With LAK on r2SCAN geometries, we obtain for an O atom (bonded to 3 In and 1 Zn; to 3 In and 2 Zn without the defect; 3.17 Å from the defect) at interstitial H (charge -1; as a hydroxyl; nearest metals Zn at 2.2 Å, Zn at 2.3 Å, In at 2.5 Å, In at 2.6 Å and In at 2.7 Å) in a-InGaZnO4 (cooling rate 270 K/ps) (remark: such values missed their lab check; a learned potential made the glass; metals trap two of the electrons, and in HSE06 such forms are almost never as stable as charge +1; includes a lasting rearrangement of the glass) an electric quadrupole coupling constant C_Q of the O-17 nucleus of 1.84 MHz.